PrTeCl [P4/nmm]
functional: r2SCAN+rVV10
average Pr Bader charge: 1.91 e
average Te Bader charge: -1.13 e
average Cl Bader charge: -0.78 e

Mo5Cr11 [Pm]
functional: r²SCAN
average Mo Bader charge: -0.31 e
average Cr Bader charge: 0.14 e

D019 Mg3Al
functional: r²SCAN
average Mg Bader charge: 1.25 e
average Al Bader charge: -3.74 e

AgTaO2(SeO3) [Pbcm]
functional: r²SCAN
average Ag Bader charge: 0.70 e
average Ta Bader charge: 3.07 e
average Se Bader charge: 2.10 e
average O Bader charge: -1.17 e

NaCe3GeS7 [P6_3]
functional: r²SCAN
average Na Bader charge: 0.82 e
average Ce Bader charge: 1.92 e
average Ge Bader charge: 1.44 e
average S Bader charge: -1.15 e

orthorhombic CsAlH4
functional: r²SCAN
average Cs Bader charge: 0.85 e
average Al Bader charge: 2.27 e
average H Bader charge: -0.78 e

Ca2Pd6Ge [C2/m]
functional: r²SCAN
average Ca Bader charge: 1.40 e
average Pd Bader charge: -0.52 e
average Ge Bader charge: 0.33 e

LaRh4Ga6 [P-6m2]
functional: r²SCAN
average La Bader charge: 1.57 e
average Rh Bader charge: -0.95 e
average Ga Bader charge: 0.37 e

LiCaPaF8 [I-4]
functional: r²SCAN
average Li Bader charge: 0.92 e
average Ca Bader charge: 1.71 e
average Pa Bader charge: 3.32 e
average F Bader charge: -0.74 e

BiSn4S7 [Cm]
functional: r2SCAN+rVV10
average Bi Bader charge: 1.32 e
average Sn Bader charge: 1.30 e
average S Bader charge: -0.93 e

VRh4Ga3 [P4/mmm]
functional: r²SCAN
average V Bader charge: 1.16 e
average Rh Bader charge: -0.74 e
average Ga Bader charge: 0.60 e

Sr2Ag3Sn4Ge [P-4m2]
functional: r²SCAN
average Sr Bader charge: 1.43 e
average Ag Bader charge: -0.57 e
average Sn Bader charge: -0.18 e
average Ge Bader charge: -0.42 e

TiTa4Ir5 [P4/mmm]
functional: r²SCAN
average Ti Bader charge: 1.55 e
average Ta Bader charge: 1.30 e
average Ir Bader charge: -1.35 e

Ca3AuSi2 [P2_1/c]
functional: r²SCAN
average Ca Bader charge: 1.36 e
average Au Bader charge: -1.71 e
average Si Bader charge: -1.18 e

Fe3O2F2 [Pmma]
functional: r2SCAN+U
average Fe Bader charge: 1.47 e
average O Bader charge: -1.36 e
average F Bader charge: -0.84 e

Sc6AsTe3Se2 [C2/m]
functional: r²SCAN
average Sc Bader charge: 1.56 e
average As Bader charge: -2.07 e
average Te Bader charge: -1.36 e
average Se Bader charge: -1.61 e

CsKCd2As2 [P4mm]
functional: r2SCAN+rVV10
average Cs Bader charge: 0.67 e
average K Bader charge: 0.77 e
average Cd Bader charge: 0.44 e
average As Bader charge: -1.16 e

AuVO4 [Cc]
functional: r2SCAN+rVV10
average Au Bader charge: 1.31 e
average V Bader charge: 2.24 e
average O Bader charge: -0.89 e

CaPdBi3 [Amm2]
functional: r2SCAN+rVV10
average Ca Bader charge: 1.40 e
average Pd Bader charge: -0.70 e
average Bi Bader charge: -0.23 e

C12H4Br4O2 [P21/c]
functional: r2SCAN+rVV10
average C Bader charge: 0.15 e
average H Bader charge: 0.14 e
average O Bader charge: -1.17 e
average Br Bader charge: -0.01 e

SrCu2Zn9 [I4_1/amd]
functional: r²SCAN
average Sr Bader charge: 1.35 e
average Cu Bader charge: -0.37 e
average Zn Bader charge: -0.07 e

Pt3GeBi2 [Cmcm]
functional: r²SCAN
average Pt Bader charge: -0.66 e
average Ge Bader charge: 0.65 e
average Bi Bader charge: 0.67 e

Y6CN2 [C2/m]
functional: r2SCAN+rVV10
average Y Bader charge: 1.11 e
average C Bader charge: -2.40 e
average N Bader charge: -2.06 e

Bi11O16(PO4) [P1]
functional: r²SCAN
average Bi Bader charge: 1.96 e
average P Bader charge: 3.83 e
average O Bader charge: -1.27 e